Compound	Space group	System	Method	Remark	Result
hexagonal Mo₂K₃O₇Br	P6₃/mmc	-	DFT (PBEsol)	-	average volume per atom 18.6 Å^3/atom
Sr3Ti2ZrO9	P4/mmm	at 4 GPa	DFT (PBE)	-	average volume per atom 12.7 Å^3/atom
rhombohedral K₃SI	R3	-	DFT (PBE)	-	hole effective mass (harmonic mean over directions) 1.705 m0; Voigt–Reuss–Hill shear modulus 5.08 GPa; VRH Young's modulus 13.08 GPa; C11 16.12 GPa; C12 5.12 GPa
trigonal In₅AlN₆ (indium aluminum nitride)	P3m1	(0001) in-plane biaxial strain of +1.5%	DFT (PBE)	-	perpendicular strain ε⊥ along the (0001) normal -1.041 %
WC-type NbN	-	uniaxial [0001] strain of +1%	LDA+SOC	-	density of states within about 0.2 eV of the Fermi energy 0.116 states/eV per atom
cubic GaN (gallium nitride)	Fm3̄m	in the unit cell of ScN	PBE+SOC	doubtful	density of states within about 0.2 eV of the Fermi energy 0.091 states/eV per atom
monoclinic HfZrN₂ (hafnium zirconium nitride)	C2	-	SevenNet-0 (machine-learned potential)	without LO-TO splitting	top zone-centre optical mode 499 cm⁻¹
cubic intermetallic NiCu₂Al	F4̄3m	-	DFT (PBE)	-	bulk elastic modulus 148 GPa